Computed values

a free-standing (111) film of 3 cation layers cut from polar orthorhombic (Pca21) ZrO2, polar axis c, with 4 H2O taken up on each face and 1 × (H⁺ taken off on the positive face and H⁺ added on the negative face) per 46 Å² cell
functional: one-shot HSE06 on r²SCAN+rVV10 orbitals and geometries
remark: not checked against measurements; some molecules are loosely bound and turn easily; sensitive to the arrangement of H; the k-mesh can miss a band edge
IE (positive polar face): 7.00 eV
ionisation potential at the negatively polarised face: 6.41 eV
EA (positive polar face): 1.06 eV
P− surface electron affinity: 0.47 eV
theoretical E$_g$ (counting any surface states): 5.9 eV

free-standing (011) slab of monoclinic (P21/c) Hf$_{0.5}$Zr$_{0.5}$O$_2$ with 8 cation layers, alternating Hf and Zr planes, in-plane lattice parameters relaxed, as-cut areas used, clean surfaces
functional: HSE06 on r²SCAN+rVV10 geometries
remark: this method missed its lab check; the k-mesh can miss a band edge
average bulk-referenced IP of the two surfaces: 7.08 eV